We ran rVV10 on orthorhombic Ti₂ZrRuO₈ (No. 71) and found that its density of states within about 0.4 eV of the Fermi level is 0.281 states/eV per atom, its spin polarisation near the Fermi level is -71.18 % and its largest spin moment on one atom is 1.369 μB.